Calculations on ordered Si₀.₅Ge₀.₅ (P6₃/mmc, No. 194) (pressurized to 4 GPa) with DFT-PBE yield a total density of states (TDOS) at EF of 0.350 states/eV per atom.
With PBE+D3, we obtain for Ga2Al2Sb3As (Amm2) (remark: doubtful: it includes the strain energy of another functional's geometry) a total-energy difference E − E(ordered Fmm2) of -1.186 meV/atom.
With DFT (r2SCAN), we obtain for fluorite-type CoSi₂ (Fm-3m, No. 225) (-1% isotropic strain within the (001) plane) a minimum optical phonon frequency ω_min at the Γ point (imaginary modes negative) of 329.6 1/cm.
Calculations on Al₃As₅Ga₃P (P3m1, No. 156) with DFT (LDA) (remark: without LO-TO splitting) yield an ω_max(Γ) of 437 1/cm.
Calculations on O₅SbTa (Amm2, No. 38) (uniaxial [010] strain of -2.4%) with DFT-PBEsol yield a lattice parameter a of 3.845 Å, a b of 3.770 Å, a lattice parameter c of 13.18 Å, a theoretical density of 6.654 g/cc, a mean nearest-neighbour (NN) spacing of 1.922 Å and a d_min(O–first shell) of 1.866 Å.
With GLLB-SC, we obtain for vacancy-ordered double perovskite Br₆Rb₂Sn (Fm-3m, No. 225) (-1.5% isotropic strain within the (001) plane) a conduction-band effective mass of 0.39 mₑ.
Calculations on ordered Sc₀.₈Ga₀.₂N (C2/m, No. 12) (+2% isotropic strain within the (100) plane) with PET-OMat-S (machine-learned potential) yield a volume of 11.6 A^3/atom.
Calculations on ordered Hg₀.₂₅Zn₀.₇₅S (P3m1, No. 156) ([1-100]–[11-20] shear strain: +2.25%) with DFT (r2SCAN) yield a computed Eg (direct) of 1.127 eV.
With DFT-PBE, we obtain for IrNi2Si6 (P-3m1) a theoretical density of 6.216 g/cc, a mean nearest-neighbour (NN) spacing of 2.369 Å, a lattice parameter a of 3.924 Å, a lattice parameter c of 9.578 Å and a ⟨d⟩ from the Ir site to its 8 NNs of 2.445 Å.
Calculations on a 2D slab of BiGeSbTe₄ (strained +2.4% along both in-plane axes) with DFT (LDA) (remark: doubtful) yield an ionisation energy of 5.58 eV.
With DFT-PBEsol, we obtain for CoGe2 (Cmce) (+1% uniaxial strain along [010], other dimensions held) a near-Fermi-level density of states (DOS, window half-width ≈ 0.4 eV) of 0.417 states/eV per atom, an elastic strain energy of 1.019 meV/atom and a σ (uniaxial, tension positive) of 2.530 GPa.
Calculations on ordered Hf₀.₂₅Zr₀.₇₅O₂ (Amm2, No. 38) (+1.5% isotropic strain within the (001) plane) with DFT-PBE yield a volume of 11.7 A^3/atom.